Computed values

Formula & Symmetry & Case & Functional & N Bader charge q (ground state) [e] & N Bader charge variation ΔQ with respect to the perfect lattice [e] \\
\hline
h-BN & P63/mmc & Mg on B's site next to interstitial H, at the measured lattice, charge 0, atom: N with 2 B at 1.39 to 1.40 Å and 1 Mg at 1.91 Å, 1.6 Å from the defect & r2SCAN & -2.20 & 0.02 \\
α-GaN & - & point defect Be$_{i}$, charge +2, atom: N with 1 Be at 1.68 Å and 4 Ga at 2.03 to 2.10 Å, 1.7 Å from the defect & r2SCAN & -1.84 & -0.23 \\